Simulation summary

We ran r2SCAN with HSE06 band edges on Ta_i in CuAu-I Ga0.5Al0.5As (alloy with ordered site occupancies, growth conditions best suited to forming the defect, μ_Ta − μ_Ta(elemental) = -0.51 eV) (remark: a lower state may be missing; not checked against measurements) and found that its formation energy in the +2 charge state with the Fermi level at the valence band maximum is 2.44 eV, its formation energy in the +1 charge state with the Fermi level at the valence band maximum is 3.29 eV, its formation energy in the 0 charge state with the Fermi level at the valence band maximum is 4.56 eV, its formation energy in the -1 charge state with the Fermi level at the valence band maximum is 6.37 eV and its ΔH_f (E_F = E_VBM + E_g/2) is 4.21 eV. We ran r2SCAN with HSE06 band edges on interstitial P in C (Fd-3m) (in the growth that favours it most, with chemical potentials relative to the elements of 0 eV for P) (remark: a lower state may be missing; not checked against measurements) and found that its formation energy in the +1 charge state with the Fermi level at the valence band maximum is 13.43 eV, its formation energy in the 0 charge state with the Fermi level at the valence band maximum is 15.04 eV, its formation energy in the -1 charge state with the Fermi level at the valence band maximum is 19.24 eV and its ΔH_f (E_F = E_VBM + E_g/2) is 15.04 eV. When As_Zn in cubic zinc(II) selenide (dopant-favourable growth limit, (Δμ_As, Δμ_Zn) = (0, -1.47) eV with respect to the elements) is calculated with r2SCAN with HSE06 band edges (remark: the defect may not keep this charge in a larger cell; an unsure finite-size correction; not checked against measurements), the formation energy in the +3 charge state with the Fermi level at the valence band maximum is 0.65 eV. We ran r2SCAN with HSE06 band edges on Al_i in cubic magnesia (MgO) (Fm-3m) (dopant-favourable growth limit, μ_Al − μ_Al(elemental) = 0 eV) (remark: a lower state may be missing; an unsure finite-size correction; not checked against measurements) and found that its formation energy in the +3 charge state with the Fermi level at the valence band maximum is -4.03 eV and its ΔH_f (E_F = E_VBM + E_g/2) is 5.77 eV. We ran r2SCAN with HSE06 band edges on Ru_Al in α-aluminum trifluoride (μ_Ru − μ_Ru(elemental) = 0 eV, μ_Al − μ_Al(elemental) = 0 eV) (remark: an unsure finite-size correction; not checked against measurements) and found that its formation energy in the +2 charge state with the Fermi level at the valence band maximum is 2.92 eV and its formation energy in the -2 charge state with the Fermi level at the valence band maximum is 26.79 eV. We ran r2SCAN with HSE06 band edges on interstitial W in zinc-blende BP (F-43m) (in the growth that favours it most, with chemical potentials relative to the elements of -0.32 eV for W) (remark: a lower state may be missing; not checked against measurements) and found that its formation energy in the +2 charge state with the Fermi level at the valence band maximum is 6.21 eV, its formation energy in the +1 charge state with the Fermi level at the valence band maximum is 6.56 eV, its formation energy in the 0 charge state with the Fermi level at the valence band maximum is 7.36 eV, its formation energy in the -1 charge state with the Fermi level at the valence band maximum is 9.41 eV and its ΔH_f (E_F = E_VBM + E_g/2) is 7.36 eV. We ran r2SCAN+rVV10 with HSE06 band edges on C_i in zinc-blende indium(III) phosphide (F-43m) (dopant-favourable growth limit, μ_C − μ_C(elemental) = 0 eV) (remark: a lower state may be missing; not checked against measurements) and found that its formation energy in the +3 charge state with the Fermi level at the valence band maximum is 3.89 eV, its formation energy in the +2 charge state with the Fermi level at the valence band maximum is 3.58 eV, its formation energy in the 0 charge state with the Fermi level at the valence band maximum is 4.63 eV, its formation energy in the -1 charge state with the Fermi level at the valence band maximum is 6.08 eV and its formation energy in the -2 charge state with the Fermi level at the valence band maximum is 7.67 eV. We ran r2SCAN with HSE06 band edges on Nb_Si in beta-trisilicon tetranitride (P6_3/m) (dopant-favourable growth limit, (Δμ_Nb, Δμ_Si) = (-1.63, -1.6) eV with respect to the elements) (remark: an unsure finite-size correction; not checked against measurements) and found that its formation energy in the -4 charge state with the Fermi level at the valence band maximum is 22.70 eV and its formation energy in the -5 charge state with the Fermi level at the valence band maximum is 28.84 eV. We ran r2SCAN with HSE06 band edges on Mo_i in hexagonal gallium(III) nitride (dopant-favourable growth limit, μ_Mo − μ_Mo(elemental) = -0.16 eV) (remark: a lower state may be missing; an unsure finite-size correction; not checked against measurements) and found that its formation energy in the +5 charge state with the Fermi level at the valence band maximum is 2.04 eV, its formation energy in the +4 charge state with the Fermi level at the valence band maximum is 2.00 eV and its formation energy in the +3 charge state with the Fermi level at the valence band maximum is 2.71 eV. When Al_i in gamma-indium(II) selenide (dopant-favourable growth limit, μ_Al − μ_Al(elemental) = -0.72 eV) is calculated with r2SCAN+rVV10 with HSE06 band edges (remark: a lower state may be missing; the guest may have taken a host atom's site; not checked against measurements), the formation energy in the +1 charge state with the Fermi level at the valence band maximum is 0.74 eV and the ΔH_f (E_F = E_VBM + E_g/2) is 1.31 eV. We ran r2SCAN with HSE06 band edges on S on N's site in Al7BN8 (Cm) (an ordered alloy, on the 2a site with 1 B + 3 Al neighbours at a mean 1.83 Å, in the growth that favours it most, with chemical potentials relative to the elements of -1.68 eV for S and -2.66 eV for N) (remark: a lower state may be missing; the host itself is unstable; the chemical potentials are unsure; not converged with the cell's size; not checked against measurements) and found that its formation energy in the +1 charge state with the Fermi level at the valence band maximum is -1.64 eV and its ΔH_f (E_F = E_VBM + E_g/2) is 0.90 eV. We ran r2SCAN with HSE06 band edges on Gd on Si's site in Si2ON2 (Cmc21) (in the growth that favours it most, with chemical potentials relative to the elements of -3.93 eV for Gd and -1.6 eV for Si) (remark: not converged with the cell's size; an unsure finite-size correction; the guest's 4f shell is frozen; not checked against measurements) and found that its formation energy in the +3 charge state with the Fermi level at the valence band maximum is 4.23 eV.